{"formula": "La2Cu2Sb2N", "sg": "I4/mmm", "xc": "PET-OMAD-S (machine-learned potential)", "bulk modulus B_0 [GPa]": 72}
{"formula": "BaCu2", "sg": "P6/mmm", "xc": "HSE06", "bulk modulus B_0 [GPa]": 35}
{"formula": "LaSr", "sg": "P-3m1", "xc": "PBEsol", "bulk modulus B_0 [GPa]": 20}
{"formula": "M-type lutetium tantalate", "xc": "r2SCAN", "bulk modulus B_0 [GPa]": 173}
{"formula": "Mo2RuRh3Si2", "sg": "I4mm", "xc": "PET-OMat-S (machine-learned potential)", "bulk modulus B_0 [GPa]": 243}
{"formula": "BiSeI (bismuth selenoiodide)", "sg": "C2/m", "xc": "PET-OMAD-S+D3(BJ) (machine-learned potential)", "bulk modulus B_0 [GPa]": 32}
{"formula": "Ag5Si", "sg": "P-62m", "xc": "SevenNet-l3i5 (machine-learned potential)", "bulk modulus B_0 [GPa]": 92}
{"formula": "Ag2MgSiSe4", "sg": "I-4", "xc": "PBEsol", "bulk modulus B_0 [GPa]": 56}
{"formula": "ordered Mg0.8Cd0.2S", "sg": "R3m", "xc": "PET-MAD-S 1.6 (machine-learned potential)", "bulk modulus B_0 [GPa]": 58}
{"formula": "ordered CaMg0.5Zn1.5", "sg": "R-3m", "xc": "PBEsol", "bulk modulus B_0 [GPa]": 46}
{"formula": "HfTi2PtS8", "sg": "C2/m", "xc": "SevenNet-0 (machine-learned potential)", "bulk modulus B_0 [GPa]": 37}
{"formula": "InSbO3", "sg": "R3m", "xc": "LDA", "bulk modulus B_0 [GPa]": 88}